## monoclinic HfO2, pair made of a substitutional Zr impurity at the Hf site and a vacant O site (Zr_Hf–Va_O), charge -2, on the O site with 4 Hf at 2.14 to 2.25 Å, atom: Hf with 6 O at 2.11 to 2.24 Å, 2.0 Å from the defect
r2SCAN ΔSCF results
remark: such values missed their lab check, which had only other elements; the ground state's spin is unsure; the frozen core may make Hf's shifts 10 to 20% too large; less sure, as charge may have moved towards the hole
Hf 4f BE shift vs. pristine crystal: -2.02 eV
core-hole screening component of the hafnium 4f XPS chemical shift vs. the defect-free crystal: -1.02 eV

## HfO2/SiO2/Si(110), Hf atom (bonded to 5 O at 2.00 to 2.07 Å; 2.7 Å from the defect's centre; 2.1 Å into the amorphous HfO2 from the SiO2/HfO2 interface nearest the channel's lower face) at interstitial H (charge +1; 2.4 Å into the amorphous HfO2 from the SiO2/HfO2 interface nearest the channel's lower face) in a stack
r2SCAN ΔSCF on HSE06 geometries results
remark: atoms' shifts narrowly missed their lab check; one small model of the interface; without the defect, a final state kept from drawing electrons into an empty level; a final state kept from drawing electrons into an empty level; the frozen core made Hf's shifts 21% too large in test molecules
Hf 4f core-level shift relative to the same atom in the defect-free structure: 0.64 eV

## monoclinic HfO2(001) on amorphous SiO2, Hf atom (bonded to 6 O at 2.04 to 2.17 Å; 2.1 Å from the defect's centre; 1.6 Å into the monoclinic HfO2 from the interface) at an O vacancy (charge +2; 0.7 Å into the monoclinic HfO2 from the interface) in a stack
r2SCAN ΔSCF on HSE06 geometries results
remark: atoms' shifts narrowly missed their lab check; one small model of the interface; the frozen core made Hf's shifts 21% too large in test molecules
Hf 4f core-level shift relative to the same atom in the defect-free structure: 1.18 eV

## 1L WS2 covered by amorphous HfO2, Hf atom (bonded to 5 O at 1.90 to 2.12 Å; 2.2 Å from the defect's centre; 5.2 Å into the amorphous HfO2 from the interface) at an O vacancy (charge +2; 3.2 Å into the amorphous HfO2 from the interface) in a stack
PBEsol ΔSCF on HSE06+D3(BJ) geometries results
remark: atoms' shifts narrowly missed their lab check; one small model of the interface; the frozen core made Hf's shifts 21% too large in test molecules
Hf 4f core-level shift relative to the same atom in the defect-free structure: 0.70 eV
Hf 4f initial-state shift referenced to the same atom without the defect: 0.75 eV
screening part of the defect-induced Hf 4f core-level shift (same atom, with vs. without the defect): -0.05 eV

## (100)-oriented orthorhombic Hf0.5Zr0.5O2 on amorphous SiO2, Hf atom (bonded to 6 O at 2.10 to 2.20 Å; 2.1 Å from the defect's centre; 3.6 Å into the orthorhombic Hf0.5Zr0.5O2 from the interface) at an O vacancy (charge 0; 4.5 Å into the orthorhombic Hf0.5Zr0.5O2 from the interface) in a stack
HSE06 ΔSCF results
remark: atoms' shifts narrowly missed their lab check; one small model of the interface; the alloy is an ordered stand-in; the frozen core made Hf's shifts 21% too large in test molecules
Hf 4f core-level shift relative to the same atom in the defect-free structure: -0.47 eV